Relaxed structures from a DFT study of these cases, among others:
- the reaction GaH* + F* + H2(g) → GaH2* + HF(g) at a top Ga atom (originally bonded to 5 F) on GaF3(01-12) at its fivefold site
- the reaction GaH2* + F* → Ga vacancy + GaH2F(g) at a top Ga atom (originally bonded to 5 F) on GaF3(01-12) at its fivefold site
- the reaction Ga* + 3 F* → Ga vacancy + GaF3(g) at a top Ga atom (originally bonded to 5 F) on GaF3(01-12) at its fivefold site
- the reaction Ga* + 3 F* + 2 H2(g) → Ga vacancy + GaH2F(g) + 2 HF(g) at a top Ga atom (originally bonded to 5 F) on GaF3(01-12) at its fivefold site
- the vacancy left by removing a top Ga atom (originally bonded to 5 F) and 3 F on GaF3(01-12) at its fivefold site
- the etch reaction GaF3(s) + 2 H2(g) → GaH2F(g) + 2 HF(g) of bulk GaF3 (R-3c)
- gaseous GaH2F
- the reaction GaH* + F* + SiH4(g) → GaH2* + SiH3F(g) at a top Ga atom (originally bonded to 5 F) on GaF3(01-12) at its fivefold site

They can include metastable forms and reference structures, such as a clean host or a free molecule. Learned potentials proposed many of the starting structures, and made any amorphous part.

A slab (F142Ga48H2), relaxed in r2SCAN+rVV10 with the first 56 atoms held:
192
Lattice="14.2072 0 0 0.9766 14.1736 0 0 0 30" pbc="T T F"
F 6.819 0.623 6
F 13.922 0.623 6
F 3.511 4.167 6.001
F 10.614 4.166 6
F 7.306 7.71 6
F 14.411 7.71 6
F 3.999 11.253 6
F 11.103 11.253 6
F 2.131 0.551 7.268
F 9.235 0.551 7.268
F 4.355 1.89 7.332
F 11.459 1.89 7.331
F 5.927 4.095 7.269
F 13.031 4.095 7.268
F 1.047 5.433 7.332
F 8.151 5.433 7.331
F 2.62 7.638 7.269
F 9.723 7.638 7.268
F 4.843 8.977 7.332
F 11.947 8.977 7.331
F 6.415 11.182 7.269
F 13.519 11.181 7.269
F 1.536 12.52 7.332
F 8.639 12.52 7.331
Ga 0.254 0.226 7.605
Ga 7.357 0.226 7.605
Ga 4.05 3.77 7.606
Ga 11.153 3.77 7.605
Ga 0.742 7.313 7.606
Ga 7.846 7.313 7.605
Ga 4.538 10.857 7.606
Ga 11.642 10.857 7.605
Ga 3.792 0.278 8.02
Ga 10.896 0.278 8.02
Ga 0.484 3.821 8.02
Ga 7.588 3.821 8.02
Ga 4.28 7.365 8.02
Ga 11.384 7.365 8.02
Ga 0.973 10.908 8.02
Ga 8.076 10.908 8.02
F 7.137 2.047 8.249
F 14.241 2.047 8.249
F 2.252 3.317 8.225
F 9.355 3.317 8.225
F 3.829 5.591 8.25
F 10.933 5.591 8.249
F 6.048 6.86 8.226
F 13.151 6.86 8.225
F 7.626 9.134 8.249
F 14.729 9.134 8.25
F 2.74 10.403 8.226
F 9.844 10.403 8.225
F 4.318 12.678 8.249
F 11.421 12.678 8.249
F 6.536 13.947 8.225
F 13.639 13.947 8.225
F 4.582 3.441 9.461
F 11.673 3.446 9.472
F 1.221 7.027 9.532
F 8.368 6.995 9.465
F 5.059 10.537 9.466
F 12.16 10.546 9.468
F 1.751 14.059 9.455
F 8.856 14.083 9.467
F 3.415 0.881 9.708
F 10.518 0.887 9.708
F 7.226 4.421 9.714
F 14.265 4.465 9.671
F 3.925 7.959 9.715
F 11.049 7.969 9.716
F 7.7 11.516 9.707
F 14.807 11.486 9.717
F 0.996 2.223 10.775
F 2.471 4.413 10.807
F 5.766 0.894 10.859
F 12.869 0.897 10.855
F 8.118 2.25 10.876
F 9.579 4.437 10.899
F 4.832 5.768 10.884
F 11.922 5.78 10.865
F 6.268 7.976 10.865
F 8.605 9.341 10.868
F 2.945 11.513 10.853
F 10.045 11.537 10.852
F 5.291 12.878 10.874
F 12.398 12.888 10.868
F 13.393 7.977 10.976
F 1.499 9.306 10.978
Ga 0.462 0.457 11.201
Ga 7.571 0.474 11.217
Ga 4.276 4.008 11.212
Ga 11.384 4.019 11.229
Ga 8.069 7.561 11.223
Ga 4.746 11.093 11.219
Ga 11.846 11.107 11.223
Ga 0.718 3.997 11.354
Ga 0.973 7.535 11.373
Ga 4.025 0.472 11.475
Ga 11.125 0.48 11.474
Ga 7.825 4.023 11.486
Ga 4.528 7.555 11.487
Ga 11.623 7.566 11.496
Ga 1.2 11.096 11.488
Ga 8.309 11.11 11.478
F 2.21 0.073 11.826
F 9.319 0.071 11.837
F 3.729 2.303 11.83
F 10.845 2.311 11.842
F 6.013 3.591 11.837
F 13.144 3.585 11.83
F 7.527 5.846 11.842
F 2.748 7.07 11.818
F 9.809 7.13 11.806
F 4.227 9.383 11.841
F 11.303 9.406 11.831
F 6.499 10.692 11.824
F 13.59 10.704 11.84
F 0.901 12.939 11.822
F 8.011 12.944 11.835
F 0.443 5.768 11.868
F 0.101 1.116 12.98
F 7.198 1.118 12.987
F 3.846 4.608 13.004
F 11.107 4.643 13.031
F 7.744 8.196 12.995
F 4.39 11.749 12.98
F 11.469 11.791 12.976
F 1.293 3.452 13.067
F 4.558 0.163 13.242
F 11.674 0.161 13.237
F 8.376 3.672 13.236
F 5.099 7.188 13.223
F 12.115 7.184 13.215
F 0.723 8.007 13.207
F 1.756 10.803 13.224
F 8.845 10.787 13.235
F 2.472 1.072 14.44
F 11.996 2.477 14.436
F 6.278 4.579 14.403
F 1.466 5.761 14.404
F 3.02 8.091 14.407
F 5.367 9.542 14.44
F 12.415 9.61 14.442
F 13.852 11.779 14.432
F 2.082 13.079 14.375
F 9.581 1.052 14.475
F 4.821 2.471 14.526
F 8.673 5.969 14.477
F 10.126 8.076 14.53
F 6.752 11.679 14.459
F 9.127 13.098 14.469
Ga 0.694 0.659 14.651
Ga 7.772 0.711 14.676
Ga 4.488 4.269 14.685
Ga 8.326 7.788 14.69
Ga 4.952 11.323 14.671
Ga 12.061 11.385 14.663
Ga 1.065 4.057 14.785
Ga 11.559 4.238 14.753
F 13.463 4.5 14.932
Ga 4.274 0.67 15.106
Ga 11.39 0.71 15.081
Ga 8.068 4.235 15.087
Ga 1.234 7.745 15.071
Ga 4.771 7.79 15.067
Ga 1.447 11.347 15.073
Ga 8.558 11.321 15.099
H 13.572 7.388 15.2
Ga 12.029 7.79 15.152
F 6.651 7.345 15.332
F 6.121 0.267 15.382
F 13.269 0.301 15.375
F 7.595 2.382 15.426
F 9.906 3.748 15.39
F 2.794 3.806 15.446
F 8.131 9.475 15.429
F 0.883 9.606 15.367
F 3.312 10.876 15.363
F 10.415 10.951 15.381
F 4.779 13.01 15.421
F 11.901 13.062 15.449
F 0.588 2.39 15.47
F 4.321 5.906 15.459
F 11.418 5.875 15.508
H 1.482 7.255 16.5
F 1.181 12.082 16.634
F 3.861 1.236 16.7
F 11.115 1.352 16.677
F 7.665 4.774 16.691
F 4.499 8.34 16.696
F 11.524 8.368 16.727
F 8.187 11.91 16.695

A slab (F142Ga48H2), relaxed in r2SCAN+rVV10 with the first 56 atoms held:
192
Lattice="14.2072 0 0 0.9766 14.1736 0 0 0 30" pbc="T T F"
F 6.819 0.623 6
F 13.922 0.623 6
F 3.511 4.167 6.001
F 10.614 4.166 6
F 7.306 7.71 6
F 14.411 7.71 6
F 3.999 11.253 6
F 11.103 11.253 6
F 2.131 0.551 7.268
F 9.235 0.551 7.268
F 4.355 1.89 7.332
F 11.459 1.89 7.331
F 5.927 4.095 7.269
F 13.031 4.095 7.268
F 1.047 5.433 7.332
F 8.151 5.433 7.331
F 2.62 7.638 7.269
F 9.723 7.638 7.268
F 4.843 8.977 7.332
F 11.947 8.977 7.331
F 6.415 11.182 7.269
F 13.519 11.181 7.269
F 1.536 12.52 7.332
F 8.639 12.52 7.331
Ga 0.254 0.226 7.605
Ga 7.357 0.226 7.605
Ga 4.05 3.77 7.606
Ga 11.153 3.77 7.605
Ga 0.742 7.313 7.606
Ga 7.846 7.313 7.605
Ga 4.538 10.857 7.606
Ga 11.642 10.857 7.605
Ga 3.792 0.278 8.02
Ga 10.896 0.278 8.02
Ga 0.484 3.821 8.02
Ga 7.588 3.821 8.02
Ga 4.28 7.365 8.02
Ga 11.384 7.365 8.02
Ga 0.973 10.908 8.02
Ga 8.076 10.908 8.02
F 7.137 2.047 8.249
F 14.241 2.047 8.249
F 2.252 3.317 8.225
F 9.355 3.317 8.225
F 3.829 5.591 8.25
F 10.933 5.591 8.249
F 6.048 6.86 8.226
F 13.151 6.86 8.225
F 7.626 9.134 8.249
F 14.729 9.134 8.25
F 2.74 10.403 8.226
F 9.844 10.403 8.225
F 4.318 12.678 8.249
F 11.421 12.678 8.249
F 6.536 13.947 8.225
F 13.639 13.947 8.225
F 4.574 3.449 9.465
F 11.673 3.45 9.464
F 1.244 7.015 9.498
F 8.366 6.994 9.47
F 5.061 10.53 9.464
F 12.161 10.534 9.466
F 1.751 14.071 9.462
F 8.854 14.076 9.465
F 3.422 0.878 9.71
F 10.523 0.878 9.71
F 7.221 4.422 9.711
F 14.327 4.423 9.709
F 3.907 7.97 9.707
F 11.02 7.967 9.711
F 7.702 11.504 9.711
F 14.801 11.505 9.708
F 1.022 2.234 10.849
F 2.952 11.518 10.844
F 5.772 0.885 10.86
F 12.872 0.887 10.854
F 8.122 2.241 10.873
F 2.47 4.431 10.858
F 9.568 4.433 10.863
F 4.827 5.784 10.873
F 11.916 5.789 10.869
F 6.264 7.977 10.875
F 13.37 7.996 10.922
F 1.503 9.326 10.917
F 8.606 9.325 10.88
F 10.049 11.516 10.855
F 5.302 12.871 10.868
F 12.402 12.872 10.871
Ga 0.471 0.47 11.214
Ga 7.575 0.465 11.219
Ga 4.27 4.006 11.22
Ga 11.373 4.011 11.22
Ga 8.069 7.55 11.228
Ga 4.753 11.099 11.215
Ga 11.853 11.099 11.22
Ga 0.961 7.547 11.279
Ga 4.029 0.469 11.48
Ga 11.132 0.473 11.48
Ga 0.727 3.999 11.477
Ga 7.828 4.012 11.482
Ga 4.524 7.558 11.461
Ga 11.613 7.56 11.48
Ga 1.206 11.117 11.471
Ga 8.31 11.101 11.482
F 2.219 0.046 11.82
F 9.322 0.047 11.822
F 3.736 2.297 11.837
F 10.833 2.301 11.836
F 6.019 3.59 11.823
F 13.12 3.579 11.808
F 0.415 5.824 11.846
F 7.527 5.842 11.84
F 2.732 7.114 11.83
F 9.812 7.133 11.837
F 4.217 9.383 11.833
F 11.309 9.39 11.834
F 6.5 10.678 11.825
F 13.603 10.68 11.825
F 0.906 12.937 11.83
F 8.015 12.929 11.839
H 0.727 8.089 12.937
F 0.105 1.097 12.981
F 7.211 1.1 12.988
F 3.917 4.639 12.989
F 11.011 4.646 12.988
F 7.711 8.178 13.004
F 4.388 11.732 12.982
F 11.481 11.739 12.982
F 4.571 0.118 13.23
F 11.671 0.13 13.232
F 1.277 3.609 13.206
F 8.365 3.671 13.237
F 4.986 7.223 13.248
F 12.173 7.215 13.22
F 1.757 10.767 13.208
F 8.847 10.755 13.236
F 2.486 1.006 14.446
F 9.583 1.014 14.441
F 13.396 4.538 14.391
F 1.595 5.9 14.365
Ga 1.307 7.795 14.449
F 12.455 9.534 14.421
F 13.86 11.684 14.421
F 4.871 2.422 14.46
F 11.957 2.432 14.477
F 6.277 4.555 14.459
F 8.643 5.975 14.475
F 10.108 8.07 14.53
F 5.292 9.508 14.451
F 6.755 11.614 14.463
F 2.032 13.066 14.463
F 9.139 13.059 14.467
H 2.901 8 14.572
Ga 0.679 0.692 14.675
Ga 7.785 0.685 14.678
Ga 4.477 4.215 14.681
Ga 11.601 4.236 14.676
Ga 8.295 7.773 14.696
Ga 4.949 11.319 14.677
Ga 12.068 11.323 14.669
Ga 4.284 0.668 15.092
Ga 11.385 0.67 15.097
Ga 0.99 4.226 15.061
Ga 8.085 4.209 15.1
Ga 4.754 7.741 15.095
Ga 11.981 7.751 15.089
Ga 1.44 11.307 15.091
Ga 8.572 11.3 15.098
F 13.848 7.339 15.196
F 0.995 9.482 15.302
F 6.141 0.23 15.365
F 13.238 0.243 15.369
F 0.531 2.366 15.42
F 7.634 2.36 15.438
F 2.843 3.758 15.374
F 9.946 3.805 15.368
F 4.322 5.898 15.441
F 11.493 5.908 15.443
F 6.612 7.35 15.364
F 8.121 9.448 15.441
F 3.305 10.869 15.359
F 10.426 10.862 15.365
F 4.807 12.991 15.434
F 11.9 12.994 15.432
F 3.938 1.239 16.697
F 11.009 1.235 16.698
F 0.597 4.774 16.663
F 7.721 4.781 16.701
F 11.689 8.335 16.697
F 4.31 8.354 16.656
F 1.095 11.892 16.691
F 8.214 11.871 16.699

A slab (F142Ga48H2), relaxed in r2SCAN+rVV10 with the first 56 atoms held:
192
Lattice="14.2072 0 0 0.9766 14.1736 0 0 0 30" pbc="T T F"
F 6.819 0.623 6
F 13.922 0.623 6
F 3.511 4.167 6.001
F 10.614 4.166 6
F 7.306 7.71 6
F 14.411 7.71 6
F 3.999 11.253 6
F 11.103 11.253 6
F 2.131 0.551 7.268
F 9.235 0.551 7.268
F 4.355 1.89 7.332
F 11.459 1.89 7.331
F 5.927 4.095 7.269
F 13.031 4.095 7.268
F 1.047 5.433 7.332
F 8.151 5.433 7.331
F 2.62 7.638 7.269
F 9.723 7.638 7.268
F 4.843 8.977 7.332
F 11.947 8.977 7.331
F 6.415 11.182 7.269
F 13.519 11.181 7.269
F 1.536 12.52 7.332
F 8.639 12.52 7.331
Ga 0.254 0.226 7.605
Ga 7.357 0.226 7.605
Ga 4.05 3.77 7.606
Ga 11.153 3.77 7.605
Ga 0.742 7.313 7.606
Ga 7.846 7.313 7.605
Ga 4.538 10.857 7.606
Ga 11.642 10.857 7.605
Ga 3.792 0.278 8.02
Ga 10.896 0.278 8.02
Ga 0.484 3.821 8.02
Ga 7.588 3.821 8.02
Ga 4.28 7.365 8.02
Ga 11.384 7.365 8.02
Ga 0.973 10.908 8.02
Ga 8.076 10.908 8.02
F 7.137 2.047 8.249
F 14.241 2.047 8.249
F 2.252 3.317 8.225
F 9.355 3.317 8.225
F 3.829 5.591 8.25
F 10.933 5.591 8.249
F 6.048 6.86 8.226
F 13.151 6.86 8.225
F 7.626 9.134 8.249
F 14.729 9.134 8.25
F 2.74 10.403 8.226
F 9.844 10.403 8.225
F 4.318 12.678 8.249
F 11.421 12.678 8.249
F 6.536 13.947 8.225
F 13.639 13.947 8.225
F 4.577 3.434 9.46
F 11.673 3.452 9.474
F 1.211 7.028 9.539
F 8.384 6.994 9.459
F 5.059 10.54 9.464
F 12.158 10.544 9.469
F 1.748 14.058 9.457
F 8.856 14.086 9.467
F 3.41 0.879 9.708
F 10.519 0.888 9.708
F 7.228 4.421 9.714
F 14.266 4.464 9.674
F 3.917 7.961 9.709
F 11.065 7.971 9.719
F 7.701 11.519 9.706
F 14.802 11.485 9.716
F 0.99 2.221 10.782
F 2.467 4.409 10.81
F 4.836 5.756 10.848
F 6.277 7.983 10.81
F 2.94 11.513 10.848
F 5.763 0.895 10.858
F 12.866 0.896 10.859
F 8.119 2.254 10.88
F 9.58 4.441 10.901
F 11.926 5.788 10.889
F 8.614 9.345 10.863
F 10.045 11.538 10.856
F 5.287 12.879 10.872
F 12.394 12.886 10.873
F 13.401 7.971 11.043
F 1.495 9.303 10.976
Ga 0.458 0.455 11.203
Ga 7.567 0.478 11.217
Ga 4.275 4.008 11.214
Ga 11.381 4.019 11.231
Ga 8.066 7.567 11.211
Ga 4.742 11.093 11.22
Ga 11.845 11.107 11.223
Ga 0.717 3.996 11.36
Ga 0.997 7.528 11.385
Ga 4.021 0.471 11.474
Ga 11.121 0.48 11.476
Ga 7.822 4.028 11.49
Ga 4.554 7.546 11.467
Ga 11.617 7.57 11.503
Ga 1.198 11.095 11.485
Ga 8.305 11.112 11.478
F 2.205 0.072 11.829
F 9.316 0.071 11.836
F 3.726 2.302 11.828
F 10.842 2.311 11.844
F 6.014 3.591 11.839
F 13.139 3.588 11.831
F 7.527 5.854 11.832
F 2.768 7.06 11.811
F 9.806 7.137 11.809
F 4.227 9.38 11.83
F 11.301 9.404 11.838
F 6.497 10.694 11.821
F 13.587 10.7 11.838
F 0.896 12.936 11.823
F 8.01 12.946 11.834
F 0.448 5.768 11.881
F 0.093 1.107 12.985
F 7.195 1.12 12.986
F 3.842 4.606 13.003
F 11.106 4.647 13.032
F 7.699 8.214 12.967
F 4.378 11.76 12.975
F 11.465 11.768 12.984
F 1.27 3.45 13.08
F 11.666 0.149 13.238
F 4.548 0.162 13.242
F 8.374 3.69 13.242
F 5.111 7.164 13.171
F 0.851 8.003 13.235
F 1.752 10.801 13.222
F 8.834 10.787 13.237
F 12.075 7.22 13.261
F 11.975 2.464 14.434
F 6.264 4.567 14.416
F 1.456 5.743 14.436
H 3.115 8.024 14.413
F 5.359 9.574 14.425
F 6.747 11.721 14.445
F 13.831 11.729 14.432
F 2.06 13.066 14.392
F 2.457 1.058 14.457
F 9.576 1.051 14.47
F 4.805 2.472 14.508
F 8.599 5.996 14.498
F 9.995 8.106 14.494
F 12.387 9.565 14.478
F 9.129 13.098 14.468
Ga 0.678 0.648 14.657
Ga 7.766 0.711 14.675
Ga 4.468 4.272 14.696
Ga 8.174 7.802 14.69
Ga 4.949 11.339 14.668
Ga 12.041 11.36 14.674
Ga 1.042 4.04 14.803
Ga 11.548 4.229 14.753
F 13.435 4.477 14.96
Ga 4.27 0.679 15.106
Ga 11.376 0.695 15.082
Ga 8.045 4.241 15.097
Ga 1.277 7.71 15.116
Ga 4.583 7.84 15.054
Ga 11.824 7.797 15.11
Ga 1.436 11.329 15.077
Ga 8.533 11.329 15.096
F 13.612 7.31 15.317
F 6.517 7.367 15.315
F 6.117 0.268 15.378
F 13.252 0.282 15.376
F 7.593 2.381 15.426
F 2.77 3.771 15.446
F 9.896 3.764 15.394
F 8.058 9.495 15.433
F 0.918 9.574 15.356
F 3.302 10.879 15.356
F 10.393 10.928 15.38
F 4.766 13.02 15.429
F 11.889 13.043 15.449
F 0.561 2.371 15.482
F 4.291 5.878 15.499
F 11.369 5.899 15.457
H 1.798 7.303 16.493
F 1.132 12.039 16.642
F 3.885 1.258 16.702
F 11.099 1.337 16.677
F 7.673 4.764 16.713
F 11.44 8.338 16.72
F 4.491 8.404 16.709
F 8.184 11.926 16.694
